DFT results

1. an adlayer of CN on Al-terminated Al3Ta(110), 1.4 nm² cell: rev-vdW-DF2 (remark: the surface itself rearranges) work function of the adsorbate-covered surface at 4.3 per nm² 4.65 eV, work function of the adsorbate-covered surface at 5.7 per nm² 4.83 eV